First-principles data

Q: What does B2GP-PLYP-D3(BJ)//ωB97X-D3(BJ) give for the gas-phase dissociation Cu(acac)(CNMe) → Cu(acac) + CNMe (CNMe: methyl isocyanide, acac: acetylacetonato) (remark: not checked against measurements)?
A: The 0 K bond dissociation energy is 1.93 eV.

Task: estimate the B2GP-PLYP-D3(BJ)//ωB97X-D3(BJ) result for the gas-phase dissociation CF3CHFCF3 → CF3CHF + CF3 (parent molecule: 1,1,1,2,3,3,3-heptafluoropropane) (remark: not checked against measurements).
Answer: 0 K bond dissociation energy 3.83 eV

Q: What does PBE0-D3(BJ)//ωB97X-D3(BJ) give for the gas-phase bond fission of MoCl(CO)₄ yielding Mo(CO)₄ + Cl (remark: not checked against measurements)?
A: The 0 K bond dissociation energy is 3.06 eV.

Task: estimate the r²SCAN-D4//ωB97X-D3(BJ) result for the reaction Si(CF$_3$)F(g) → SiF(g) + CF$_3$(g) (remark: not checked against measurements).
Answer: 0 K bond dissociation energy 2.77 eV

Q: What does r²SCAN-D4//ωB97X-D3(BJ) give for the gas-phase dissociation AlMeI2 → AlMeI + I (remark: not checked against measurements)?
A: The 0 K bond dissociation energy is 3.46 eV.

Task: estimate the PBE0-D3(BJ)//ωB97X-D3(BJ) result for the gas-phase dissociation AlH2(NEt2) → AlH(NEt2) + H (remark: not checked against measurements).
Answer: 0 K bond dissociation energy 3.41 eV

Task: estimate the B2GP-PLYP-D3(BJ)//ωB97X-D3(BJ) result for the gas-phase dissociation AcOnBu → CH3C(O)OCH2 + nPr (parent molecule: butyl acetate) (remark: not checked against measurements; a structure keeps a stray imaginary mode).
Answer: 0 K bond dissociation energy 3.66 eV

Task: estimate the B2GP-PLYP-D3(BJ)//ωB97X-D3(BJ) result for the gas-phase dissociation SnF4(OMe2) → SnF3(OMe2) + F (remark: not checked against measurements).
Answer: 0 K bond dissociation energy 4.73 eV

Q: What does r²SCAN-D4//ωB97X-D3(BJ) give for the gas-phase dissociation HfCp(OH) → Hf(OH) + Cp (remark: not checked against measurements)?
A: The 0 K bond dissociation energy is 4.34 eV.

Task: estimate the B2GP-PLYP-D3(BJ)//ωB97X-D3(BJ) result for O atom loss from gaseous MoO$_2$Cl(NH$_2$) to form MoOCl(NH$_2$) (remark: not checked against measurements; a ground state's spin is unsure).
Answer: 0 K bond dissociation energy 6.77 eV

Task: estimate the ωB97M-V//ωB97X-D3(BJ) result for the gas-phase dissociation HfCl(OMe) → Hf(OMe) + Cl (remark: not checked against measurements; the spin-orbit correction may lower a closed shell slightly too much).
Answer: 0 K bond dissociation energy 5.24 eV

Task: estimate the ωB97M-V//ωB97X-D3(BJ) result for the gas-phase dissociation Sn(vinyl)2 → Sn(vinyl) + C2H3 (remark: not checked against measurements).
Answer: 0 K bond dissociation energy 2.80 eV

Q: What does ωB97M-V//ωB97X-D3(BJ) give for the gas-phase dissociation Co(EtCp)H → Co(EtCp) + H (remark: not checked against measurements)?
A: The 0 K bond dissociation energy is 3.02 eV.

Task: estimate the PBE0-D3(BJ)//ωB97X-D3(BJ) result for the gas-phase dissociation InMe(OEt) → In(OEt) + CH3 (remark: not checked against measurements).
Answer: 0 K bond dissociation energy 0.67 eV

Task: estimate the ωB97M-V//ωB97X-D3(BJ) result for the gas-phase dissociation RhCp(C2H4) → Rh(C2H4) + Cp (remark: not checked against measurements).
Answer: 0 K bond dissociation energy 3.12 eV

Q: What does PBE0-D3(BJ)//ωB97X-D3(BJ) give for the reaction CH$_3$CF$_3$(g) → CF$_3$(g) + CH$_3$(g) (parent molecule: 1,1,1-trifluoroethane) (remark: not checked against measurements)?
A: The 0 K bond dissociation energy is 4.22 eV.

Q: What does r²SCAN-D4//ωB97X-D3(BJ) give for the reaction Mn(OH)$_2$(g) → Mn(OH)(g) + OH(g) (remark: not checked against measurements)?
A: The 0 K bond dissociation energy is 4.27 eV.

Q: What does r²SCAN-D4//ωB97X-D3(BJ) give for H atom loss from gaseous AsH$_2$(OH) to form AsH(OH) (remark: not checked against measurements)?
A: The 0 K bond dissociation energy is 2.83 eV.

Task: estimate the r²SCAN-D4//ωB97X-D3(BJ) result for the gas-phase dissociation Cd(OH)2 → Cd(OH) + OH (remark: not checked against measurements).
Answer: 0 K bond dissociation energy 3.37 eV

Task: estimate the CCSD(T)//ωB97X-D3(BJ) result for F atom loss from gaseous CF$_2$ClBr to form CFClBr (remark: not checked against measurements).
Answer: 0 K bond dissociation energy 4.86 eV

Q: What does PBE0-D3(BJ)//ωB97X-D3(BJ) give for O atom loss from gaseous COS to form CS (remark: not checked against measurements)?
A: The 0 K bond dissociation energy is 7.21 eV.

Task: estimate the CCSD(T)//ωB97X-D3(BJ) result for the gas-phase dissociation ZrCl3(OMe) → ZrCl3 + OCH3 (remark: not checked against measurements).
Answer: 0 K bond dissociation energy 5.12 eV

Q: What does ωB97M-V//ωB97X-D3(BJ) give for F atom loss from gaseous AlFBr$_2$ to form AlBr$_2$ (remark: not checked against measurements)?
A: The 0 K bond dissociation energy is 6.54 eV.

Task: estimate the r²SCAN-D4//ωB97X-D3(BJ) result for the gas-phase dissociation TaCl5(NMe3) → TaCl4(NMe3) + Cl (remark: not checked against measurements).
Answer: 0 K bond dissociation energy 3.68 eV